Simulation summary

Formula; Space group; System; Functional; Remark; Result
Ge(110), with one H on each top Ge atom; -; etch step (*Ge)(*GeH)2GeH + Br(g) → (*Ge)(*GeH)2Ge• + HBr(g) (Br• taking H), 1.36 nm² cell; rev-vdW-DF2//r2SCAN+rVV10; "r2SCAN+rVV10 missed its lab check on barriers; a barrierless path may exist; a higher saddle may lie on the way; a lower path may exist; other bonds change too; semilocal DFT tends to lower or remove radicals' barriers; the etchant has already bound at the start; the saddle may be that of another motion"; "activation barrier (from the start of the path) 0.40 eV; overall barrier (largest rise from any state to a later one, desorption included) 0.43 eV"
reaction Ni(dmap)2* → Ni(dmap)* + dmap* on Al/Ni-terminated NiAl(110) precovered with 11.0 H per nm²; -; 1.64 nm² cell, dmap: 1-dimethylamino-2-propoxide; r2SCAN+rVV10//rev-vdW-DF2; "the same calculation in rev-vdW-DF2 missed its lab check on clean surfaces' barriers; the barrier may be far too high, as the path may not begin at the reactant's lowest pose; the saddle has no imaginary mode on a rigid slab; the surface itself rearranges; a lower path may have been missed; any barrier to entering the layer is left out; DFT didn't follow the whole path"; energy of the transition state relative to the gas-phase reactant -1.10 eV
a-InGaO (In:Ga = 2:1); -; "Ga atom (neighbours O at 1.87, 1.91, 1.92, 1.92 and 2.17 Å; nearest metal Ga at 2.94 Å; 3.84 Å from the defect) at interstitial H (charge +1; as a hydroxyl; nearest metals In at 2.3 Å, In at 2.6 Å, In at 2.7 Å, In at 2.7 Å and Ga at 3.0 Å)"; LAK on r2SCAN geometries; "such values missed their lab check; a learned potential made the glass"; "quadrupole coupling C_Q of ⁷¹Ga 21.9 MHz; field-gradient asymmetry η 0.45"
one Ti atom on suspended single-layer 1T-ZrS2 with a closest-spaced pair of V_S, one per face; -; -; r2SCAN+rVV10; "this method missed its lab check; includes a lasting relaxation of the sheet; the empty opening is metastable"; "energy relative to bulk Ti (at the transition state for passing through) 1.52 eV; energy relative to an adatom on the pristine sheet (at the transition state for passing through) 1.24 eV"
amorphous In-Ga-Zn-O (In:Ga:Zn = 2:3:1); -; "Zn atom (bonded to 4 O; to 5 O without the defect; 2.75 Å from the defect) at interstitial H (charge +1; as a hydroxyl; nearest metals Ga at 2.5 Å, Ga at 2.6 Å, Ga at 2.6 Å, Zn at 2.7 Å and In at 2.8 Å)"; LAK on r2SCAN geometries; "such values missed their lab check; a learned potential made the glass"; quadrupole coupling C_Q of ⁶⁷Zn 21.4 MHz
isolated Cu adatom on 2 ML of pseudomorphic Ag on Ru(0001); -; -; r2SCAN+rVV10; the added element's arrangement is assumed; "distance to the nearest Ag atom (at the easiest hop's saddle) 2.52 Å; height above the clean surface's outermost atom (at the easiest hop's saddle) 1.93 Å; Bader charge (at the easiest hop's saddle) 0.10 e; magnitude of its Hirshfeld spin moment (at the easiest hop's saddle) 0.00 μB"
amorphous In-Zn oxide (In:Zn = 1:1); -; "O atom (bonded to 2 In and 2 Zn; 3.64 Å from the defect) at interstitial H (charge -1; as a hydroxyl; nearest metals Zn at 2.3 Å, In at 2.5 Å, Zn at 2.5 Å, Zn at 2.7 Å and In at 3.0 Å)"; r²SCAN; "such values missed their lab check; a learned potential made the glass; it may ionize in a larger cell; metals trap two of the electrons, and in HSE06 such forms are almost never as stable as charge +1; includes a lasting rearrangement of the glass"; "quadrupole coupling C_Q of ¹⁷O -1.06 MHz; field-gradient asymmetry η 0.20"
monoclinic zirconium dioxide; -; N substitutional on O, O site, CN = 4 (Zr), d_avg = 2.21 Å, M = 1 μB (q = 0), 0 μB (q = -1), metastable at q = 0; HSE06 + one-dimensional multiphonon theory; "one charge is never the lowest (negative U); the host also self-traps holes; from an extrapolated curve; other routes probably dominate; such values missed their lab check badly, and real capture can be far faster"; "direct multiphonon capture cross-section at 300 K (hole capture at charge -1) 9.9e-16 cm²; direct multiphonon capture cross-section at 150 K (hole capture at charge -1) 1.7e-15 cm²; direct multiphonon capture cross-section at 450 K (hole capture at charge -1) 7.5e-16 cm²; direct multiphonon capture coefficient at 300 K (hole capture at charge -1) 6.3e-09 cm³/s; activation energy of the capture cross-section near 300 K (hole capture at charge -1) -0.02 eV"
H-passivated Si(111) slab, one H per top Si atom, with 1.7 HCl per square nanometre adsorbed on it; -; surface area of 1.15 nm² per cell; r2SCAN+rVV10; a rebuilt layer, which a real surface needn't reach; "mean Bader charge before the modification (surface Si bonded to 1 H of the added atoms) -0.01 e; mean length of the intact back bonds to Si before the modification (surface Si bonded to 1 H of the added atoms) 2.348 Å; mean length of the intact back bonds to Si after the modification (surface Si bonded to 1 H of the added atoms) 2.325 Å"
perovskite-type CaTiO3 with 2 Na on the Ca sublattice and 1 vacancy on the O sublattice per 8 formula units; -; stress-free P1 cell, most stable ordering found, pseudocubic frame with a ≤ b ≤ c; r2SCAN+rVV10; "not checked against measurements; the perovskite cell's tilts and polarity may come from its cation order; includes local shifts around the defects"; "mean polar displacement of Ti along a 0.036 Å; mean polar displacement of Ti along b 0.081 Å; mean polar displacement of Ti along c 0.015 Å"
Al4Ca; I4/mmm, No. 139; rearranged defect originating from C_Ca; PBEsol; "not checked against measurements; a host atom left its site as it relaxed; may depend on the cell's size"; "formation energy relative to that of C's most stable site (extreme Al-rich limit, where a native defect costs no energy) 0.00 eV; formation energy relative to that of C's most stable site (extreme Ca-rich limit, where a native defect costs no energy) 2.33 eV; formation energy relative to that of C's most stable site (chemical potentials midway between their two extremes) 1.03 eV"
Zn2SnO4 (P4122) doped with 3.1×10^21 cm^-3 Zr on Zn sites (12.5% substitution); -; neutral dopant in a periodic supercell, site coordinated by 4 O, undoped r2SCAN lattice parameters, site symmetry 1, without SOC; r²SCAN; "not checked against measurements; the host is distorted throughout the cell; another form is close in energy, and other methods may prefer it"; "band velocity relative to the undoped band's (corrected for the array's band folding, conduction band, at the level that one electron per dopant would reach) 0.96; spectral weight kept by the unfolded band (conduction band, at the level that one electron per dopant would reach) 53 %; share of the band on Zr (conduction band, at the level that one electron per dopant would reach) 14 %; share of the band on the replaced atom before doping (conduction band, at the level that one electron per dopant would reach) 3.3 %"
H-decorated N_Si near the interface of SiO2 on Si(001), interface model 3; -; at a depth of 7.3 Å in the Si from interface 1; HISS; "one site in one model; shallow levels aren't counted; the passivant doesn't stay bonded at the defect"; stable charge across the gap of Si 0.00 e
ferroelectric Pca2_1 Hf0.5Zr0.5O2(001) film sandwiched between Ta-terminated TaN(111) electrodes under short-circuit conditions; -; 8 cation planes thick, ordered alloy, rock-salt TaN strained to fit the film, abrupt single-domain model, polarization counted from cubic fluorite, with 1/2 O removed and 1/2 N added for each outermost cation at its top interface; TASK on r2SCAN+rVV10 geometries; "not checked against measurements; an electrode reconstructed; a band edge is near the Fermi level in r2SCAN+rVV10, so carriers may spill into the film; electrons in the film probably pin an interface's barrier; such voltages were far off in lab checks, mostly with the wrong sign"; built-in voltage (top electron barrier minus bottom, at zero displacement field) -0.85 V
adsorbate-free Mo(110); -; "band of the bend of CH bonded to two C and Ru (mixed with the C-C stretch of CH bonded to two C and Ru; the 3rd highest in wavenumber of 6 such; 2 modes per cell) at the reacting site after the step RuCp2 → Ru(C5H5)* + C5H5*, in-plane cell area of 1.1 nm²"; PBEsol; "such values missed their lab check in r2SCAN+rVV10; the product may have lower forms"; harmonic wavenumber (intensity-weighted mean) 1035 cm-1
bare Ta(110); -; ordered monolayer of the phosphonic acid C18H39O3P (R-PO(OH)2 → RPO3* + H2, R = octadecyl), 3.72 molecules per nm², 2 per cell; r2SCAN+rVV10 on rev-vdW-DF2 geometries; "this kind of calculation missed its lab check; such changes were mostly too negative"; change in work function on coating -2.87 eV
(100)-oriented TiN with 11.2 × 10¹⁴ fluorine atoms/cm² added to its bare surface; -; recoil ejection of TiF from the surface, TiF launched as a whole along the outward normal, its Ti having 5 bonds to surface N and lying 1.76 Å below the outermost atom, 0.71 nm² surface cell, T = 0 K; r2SCAN molecular dynamics; not checked against measurements; "outward kinetic energy left to the TiF once it has escaped (estimated after a recoil of 9.868 eV) 0.32 eV; outward kinetic energy left to the TiF once it has escaped (estimated after a recoil of 11.96 eV) 2.74 eV"
polar o-HfO2 with 6.25% of the cations replaced by La and 1.56% of the O sites left vacant as compensation; -; uniform switching through the tetragonal structure, (111) film, ε_biax = -1%, one quasirandom Hf30La2O63 cell; PBEsol; "the same calculation in r2SCAN+rVV10 missed its lab check; the tetragonal structure is distorted; real films switch at far lower fields"; "intrinsic coercive field from the path's steepest slope (forward) 10.3 MV/cm; intrinsic coercive field from the path's steepest slope (backward) 10.1 MV/cm"
fluorinated (-111) facet of m-HfO2 carrying 18.3 F per nm²; -; one impact of a neutral 25 eV Br atom, normal incidence, impact parameters 1.14 Å to F (1.0 Å above the surface) and 1.30 Å to Hf (0.5 Å below), slab at 0 K, depth measured from the topmost host atom, positive inward; r2SCAN molecular dynamics; one trajectory, not a mean; "distance from the projectile to its nearest atom (at 52.5 fs) 1.96 Å; distance from the projectile to its nearest atom (at 60.7 fs) 2.09 Å; distance from the projectile to its nearest atom (at 120.3 fs) 2.57 Å; distance from the projectile to its nearest atom (at 182.3 fs) 2.77 Å; distance from the projectile to its nearest atom (at 215.3 fs) 3.06 Å; distance from the projectile to its nearest atom (at 281.3 fs) 3.19 Å"
Ni2Al3; P-3m1, No. 164; Ca diffusion by exchange with a vacancy, replacing nickel, with a nickel-site vacancy as its partner; r²SCAN; in the lowest pair an atom of Al has filled the Ni vacancy and left its own site empty; "magnetic moment of Ca (in the lowest state) 0 μB; relaxation volume (in the lowest state) 14.9 Å³; shortest Ca-Al distance (in the lowest state) 2.87 Å; shortest Ca-Ni distance (in the lowest state) 3.02 Å"
Ti at the coincidence interface of Rh(111) with Ti(0001); -; 1 solute per 1.00 nm², 16:13 surface unit cell match, twist angle 13.9°, Ti strain 1.6% and 1.6%; r²SCAN; "not checked against measurements; an idealized interface, with no sites tried inside the Ti; the conductor would break within itself first"; free-surface segregation energy from a substitutional site in bulk Rh (negative if bound) (solute on the Rh fracture surface) -0.30 eV
strontium and molybdenum co-doped tetragonal-phase HfO2 (P42/nmc), at 6.25% and 6.25% of cation sites, respectively; -; zero external stress, random alloy modelled by one Hf28Sr2Mo2O64 SQS; r²SCAN; "the same calculation in r2SCAN+rVV10 missed its lab check; the tetragonal cell is distorted, and is tetragonal only on average"; energy relative to the polar Pca21 phase -7.9 meV per formula unit
GaN (gallium(III) nitride); -; complex of a vacant Ga site and a S substitutional on N, charge 0, spin 1, about C1 symmetry, nucleus: Ga with 4 N at 1.93 to 1.96 Å, 1.93 Å from the atom with the most spin, the lower in isotropic coupling's size of 2 such; r2SCAN on HSE06 geometries; -; "quadrupole coupling eQVzz/h of ⁶⁹Ga 11.1 MHz; net spin on the atom (in its Voronoi cell) -0.006 electrons"
anatase-phase TiO2 doped with 3 Ti-site and 1 interstitial B per 12-formula-unit cell; -; lowest-energy configuration found, zero stress, space group P1; r2SCAN+rVV10; not checked against measurements; "mean bond length of Ti 1.916 Å; shortest bond of Ti 1.758 Å; effective coordination number of Ti 5.3; largest displacement of Ti from its ideal site 0.60 Å; mean bond length of B 1.391 Å; shortest bond of B 1.353 Å"